Simulation summary

the reaction CH3NH2* → CH3NH* + H* on Si-terminated CoSi2(111); r²SCAN+rVV10//rev-vdW-DF2 (remark: the same calculation in rev-vdW-DF2 missed its lab check); E_TS − E_IS, with the adsorbed reactant as initial state: 0.99 eV; energy of the activated complex relative to the reactant in the gas phase: -0.39 eV
RbCu4Se3 in P4/mmm, tetragonal, r2SCAN-optimized geometry; r²SCAN; product of bulk resistivity and electron mean free path for current along a, with constant mean free path: 24.2 ×10⁻¹⁶ Ω m²; ρλ along the c axis at constant λ: 132 ×10⁻¹⁶ Ω m²; resistivity scaling figure of merit ρλ (constant-λ approximation, from orientation-averaged σ): 33.3 ×10⁻¹⁶ Ω m²
alpha-quartz SiO2, (H(i) + O(i)) complex, overall spin moment 1 μB when the defect charge is 0, 0 μB when it is -1, metastable arrangement when it is 0; DD-r²SCAN (remark: such values missed their lab check); structural relaxation energy of the q = 0 state from the atomic positions of the q = -1 state: 2.49 eV; structural relaxation energy of the q = -1 state from the atomic positions of the q = 0 state: 3.14 eV
elementary step CH3C(C)C(C)CH2* → CH2C(C)C(C)CH2* + H* on O-covered Ru(0001) with 3.9 preadsorbed O atoms per nm², in-plane cell area 1.02 nm²; r²SCAN+rVV10//rev-vdW-DF2 (remark: the same calculation in rev-vdW-DF2 missed its lab check on clean surfaces' barriers; the layer rearranges into a higher form than its reference, and a lower one may exist); E_TS − E_IS, with the adsorbed reactant as initial state: 0.94 eV; activation energy of the reverse reaction from the separately adsorbed products: 0.78 eV; change in transition-state energy from the clean surface, with both energies relative to the gas: 1.13 eV
hydrogen interstitial (H_i) in a-In-Ga-Zn-O with In:Ga:Zn = 2:1:3, H attached to Zn (1.69 Å) and a second Zn (1.86 Å), 2.66 Å from the closest O, charge state q = -1; r²SCAN (remark: a learned potential made the glass; this method's wavenumbers just missed their lab check); highest H vibrational frequency in the harmonic approximation: 1373 cm⁻¹; net Bader charge of H: -0.44 e
mono-H-terminated Si(111), one H per top-layer Si, etch step (*Si)SiF3 + HF(g) + NH3(g) → *SiH + NH3(g) + SiF4(g) (HF breaking the last Si-Si back bond, with NH3 as the proton's relay; once the site has reacted with 2 HF), surface area of 1.15 nm² per cell; RPBE//r²SCAN+rVV10 (remark: not checked against measurements); initial-state coadsorption energy E_coads for both molecules (negative values indicate binding): -0.45 eV; ΔE (separated reactants → separated products): -1.99 eV; energy of reaction from the isolated reactants to the adsorbed products, without desorption: -1.68 eV; desorption energy of the two gaseous products together: -0.31 eV
clean TiN(100), MoOCl4 adsorbed on a full inhibitor layer of butanal (bound by butanal → C4H7O* + ½ H2; 5.6 per nm²), A = 1.78 nm² per cell; r²SCAN+rVV10 (remark: not checked against measurements; the adsorbed precursor is ionized, so this holds only at about one per cell); molecular adsorption energy (negative if bound): -1.70 eV
Ge(100)-(2×1) with 0.5 ML OH and 0.5 ML H (one of each on every dimer, OH all on one side of the row), band of the bend of OH bonded to Ge (the higher in wavenumber of 2 such; 2 modes per cell) at the reacting site after the step O-H* + SiMe3(NMe2) → O-SiMe3* + HNMe2, in-plane cell area of 1.3 nm²; r²SCAN+rVV10 (remark: the product may have lower forms); harmonic frequency ω of the band's lowest-frequency mode: 986 cm⁻¹; maximum harmonic wavenumber among the band's modes: 1018 cm⁻¹; harmonic vibrational frequency for an electric field normal to the surface: 1000 cm⁻¹; harmonic IR band position for light polarized parallel to the surface: 1005 cm⁻¹
zinc blende GaN with Sc on 4.17% of the cation sites, stress-free, one quasi-random Ga46Sc2N48 cell; r²SCAN+rVV10; cell volume divided by the number of cation sites: 22.86 Å3
4H-SiC, point defect Cr(Si), at a cubic (k) Si lattice site, total spin moment 2 μB in the 0 charge state and 3 μB in the -1 charge state; r²SCAN (remark: such values missed their lab check); emission FWHM at 0 K for hole capture in charge state -1: 0.39 eV
monoclinic HfO2 in P21/c, monoclinic, (Mg(Hf) + N(O)) complex, charge +2, spin 1/2, on the O site with 3 Hf at a mean 2.08 Å, about C1 symmetry, nucleus: Hf with 6 O at 2.00 to 2.26 Å and 1 N at 2.61 Å, 2.61 Å from the atom with the most spin; DD-PBE0 on HSE06 geometries (remark: the isotropic part lacks core polarization); ¹⁷⁷Hf isotropic hyperfine parameter a_iso: -13.0 MHz; axial part (A∥ − A_iso)/2 of the ¹⁷⁷Hf hyperfine tensor: 2.69 MHz
PbZrO3 in Pbam, orthorhombic, point defect B(i); HSE (remark: this charge state isn't settled); nearest-neighbour distance d_NN of B (neighbour: O), charge +3: 1.37 Å; nearest-neighbour distance d_NN of B (neighbour: O), charge +1: 1.48 Å; nearest-neighbour distance d_NN of B (neighbour: O), charge -1: 1.47 Å
4-atom Sb cluster on single-layer hexagonal BN, adsorption only, no surface reaction; rev-vdW-DF2 (remark: the same calculation in r2SCAN+rVV10 missed its lab check); energy of the heaped or upright form less the flat-lying form: -1.75 eV
NaBa2O in Cmme, r2SCAN structure, axes a < c < b; r²SCAN+SOC + Boltzmann transport with a constant mean free path (remark: not checked against measurements; without dispersion, so weakly bound layers or chains may lie too far apart); orbital magnetoresistance with the field perpendicular to the current (three-axis average, field × mean free path = 100 T nm): 1.9 %; orbital magnetoresistance with the field perpendicular to the current (three-axis average, field × mean free path = 1000 T nm): 47 %; longitudinal Lorentz-force magnetoresistance Δρ/ρ_0 (three-axis mean, B × mean free path = 100 T nm): 0.76 %; longitudinal Lorentz-force magnetoresistance Δρ/ρ_0 (three-axis mean, B × mean free path = 1000 T nm): 17 %
the gas-phase silylation Rh(EtCp)(chd) + SiH4 → Rh(SiH3)(chd) + EtCpH, EtCpH: 1-ethylcyclopentadiene, chd: 1,3-cyclohexadiene; transition-state theory with Eckart tunneling on ωB97M-V//ωB97X-D3(BJ) (remark: not checked against measurements; part of the path wasn't followed, so the barrier may be higher); base-10 logarithm of the high-pressure-limit probability of reaction per collision at 100 °C: -24.0; base-10 logarithm of the high-pressure-limit probability of reaction per collision at 200 °C: -18.7; base-10 logarithm of the high-pressure-limit probability of reaction per collision at 300 °C: -15.9; base-10 logarithm of the high-pressure-limit probability of reaction per collision at 400 °C: -14.1
C in Fd-3m, cubic, point defect Co(C); DD-RSH-CAM; nearest-neighbour distance d_NN of Co (neighbour: C), charge +1: 1.72 Å; off-center displacement of Co (charge state +1): 0.02 Å; nearest-neighbour distance d_NN of Co (neighbour: C), charge 0: 1.74 Å; off-center displacement of Co (charge state 0): 0.07 Å; nearest-neighbour distance d_NN of Co (neighbour: C), charge -1: 1.75 Å; off-center displacement of Co (charge state -1): 0.04 Å
Y2Ni12P7 in P-6, hexagonal, r2SCAN-optimized geometry; GGA-PBEsol; v_F (Fermi-surface average): 1.96 ×10⁵ m/s
WOF2/t-WSi2(112) (Si-terminated); optB88-vdW//rev-vdW-DF2 (remark: the same calculation in rev-vdW-DF2 missed its lab check; some starts fell apart, so it may be short-lived); adsorption energy E_ads (negative = bound): -3.40 eV; formation energy relative to W(s), HF(g), H2O(g) and H2(g): -2.27 eV
monoclinic (P21/c) HfO2 with Ta on 12.5% of the cation sites and compensating vacancies on 3.12% of the cation sites, stress-free, one quasi-random Hf27Ta4O64 cell; r²SCAN+rVV10 (remark: not checked against measurements); K_VRH: 181 GPa; Hill average of the shear modulus, μ_H: 99 GPa
12.5 cat.% La-doped tetragonal (P42/nmc) ZrO2 with charge-compensating vacancies on 3.12% of the oxygen sites and the dopants filling consecutive cation planes perpendicular to the c axis of the polar phase, Zr28La4O62 supercell, zero stress; HSE06 on r²SCAN+rVV10 geometries (remark: not checked against measurements; the tetragonal cell is distorted, and is tetragonal only on average); calculated energy band gap (counting any defect levels): 5.3 eV
the aqueous cleavage of the Si-N bond of Si(NH2)2F-N(SiH3)2 (a cluster model of silicon nitride) by water, 3 further explicit waters, in pure water, an alternative to the lowest path found, associative path; ωB97M-V/C-PCM//B3LYP-D4 (remark: this method missed its lab check; ωB97M-V's Si-N barriers are far below those from measured etch rates); Δ‡G at 25 °C (greatest increase from the reactants or any preceding local minimum): 80.7 kJ/mol
CH2C(CH2)NCHC* → CH2C(CH2)N* + CHC* on Ni-terminated δ-Ni2Si(100) (lattice parameters b < a < c); rev-vdW-DF2 (remark: this method missed its lab check; the surface itself rearranges); E_TS − E_IS, with the adsorbed reactant as initial state: 1.34 eV
hydrogen interstitial (H_i) in a-In-Ga-Zn-O with In:Ga:Zn = 4:1:1, simulation cell of 174 atoms, sample ID 5, Fermi level at the conduction band bottom, energies vs. ½H2; HISS (remark: a learned potential made the glass; not checked against measurements); formation energy at the most stable site in charge state -1 (hydride only at charge -1): 0.18 eV
amorphous In-Ga-Zn-O (In:Ga:Zn = 1:4:1), O vacancy (charge +1; the missing O was bonded to 3 Ga and 1 Zn; nearest metals Ga at 1.7 Å, Ga at 2.0 Å, Ga at 2.4 Å, Zn at 2.6 Å and Ga at 3.6 Å); r²SCAN (remark: not checked against measurements; a learned potential made the glass; this form is never the stable one in HSE06); rms EPR linewidth ΔB_rms (whole pattern, In, Ga and H hyperfine structure): 74.7 mT; standard deviation σ of the entire In, Ga and H hyperfine pattern in ESR after removing the nucleus with the largest contribution: 23.9 mT; PR_spin (fraction of cell, ≈170 atoms): 0.040
elementary step CHC* → C2* + H* at the Al/Sc-terminated (111) surface of Al3Sc; harmonic transition-state theory on optB88-vdW//rev-vdW-DF2 (remark: the same calculation in rev-vdW-DF2 missed its lab check on barriers; the surface itself rearranges); log10(k_f/s⁻¹) at 200 °C: 4.9; log10(k_f/s⁻¹) at 300 °C: 6.4; log10(k_f/s⁻¹) at 400 °C: 7.4; log10 of the backward rate constant in site⁻¹ s⁻¹ at 300 °C and unit coverages: 3.2
InGaZnO4 in P2/m, monoclinic, point defect Li(Zn), no cation disorder, net spin moment per supercell 2 μB in charge state +1 and 1 μB in charge state 0; HSE06 + one-dimensional multiphonon theory (remark: the carrier changes its orbital on the way; from an extrapolated curve; such values missed their lab check badly, and real capture can be far faster); σ_p(T = 300 K) for direct multiphonon capture of a hole at a defect of charge 0: 7.7e-17 cm²; σ_p(T = 150 K) for direct multiphonon capture of a hole at a defect of charge 0: 8.9e-18 cm²; σ_p(T = 450 K) for direct multiphonon capture of a hole at a defect of charge 0: 2.1e-16 cm²; hole trapping coefficient at 300 K via direct multiphonon emission, trap charge state 0 prior to capture: 6.3e-10 cm³/s; E_a of the hole-capture cross-section σ_p(T) around 300 K (initial charge state q = 0): 0.07 eV
interstitial O near the interface of amorphous SiO2 on amorphous InGaZnO4, 3.2 Å into the amorphous InGaZnO4 from interface 2, bonded to 2 In + 1 O at charge +1, bonded to 3 In + 1 Zn at charge -2; HISS (remark: one site in one model; a metastable level in HSE06; the same calculation in HSE06 missed its lab check); thermodynamic transition level ε(-1/-2) relative to the valence band maximum of amorphous InGaZnO4: 2.02 eV
gaseous Si(SiCl3)⁺, singlet, rearranged, cation of: (trichlorosilyl)silicon; ωB97X-D3(BJ); zero-point energy: 0.175 eV; minimum harmonic frequency ω_min: 48 cm⁻¹; highest harmonic frequency: 693 cm⁻¹
gas-phase reaction CH3C(CH2)NH2 → CH3CCH + NH3; r²SCAN+rVV10//PBE0-D3(BJ) (remark: not checked against measurements); heat of reaction, ΔH, at 298 K: 149.0 kJ/mol
N dopant at the O site of amorphous In-Ga-O with cation ratio In:Ga = 1:1, Fermi level at the conduction-band minimum, relative to ½N2 and ½O2; HSE06 (relaxed in HSE06) (remark: a learned potential made the glass; not checked against measurements, and a related check on crystals missed); site-to-site standard deviation of the formation energy in charge state +1: 0.59 eV; site-to-site standard deviation of the formation energy in charge state 0: 0.17 eV; site-to-site standard deviation of the formation energy in charge state -1: 0.33 eV
redox pair [RuF2(H2O)4]⁺/[RuF2(H2O)4]⁰ (aqueous, n = 1); ωB97M-V/SMD//B3LYP-D4 with 12 explicit outer waters (remark: the method's mean absolute error on like measurements is 0.19 V); standard reduction potential on the SHE scale: -0.12 V
Ti_Al at the (112)[1-10] symmetric tilt grain boundary in θ-CuAl2, one impurity atom per 0.83 nm²; GGA-PBEsol (remark: not checked against measurements; the fracture surfaces are metastable); effect of solute on work of separation, per solute atom, Rice-Wang (positive = cohesion-enhancing, negative = embrittling), without solute rearrangement to other surface sites: 1.62 eV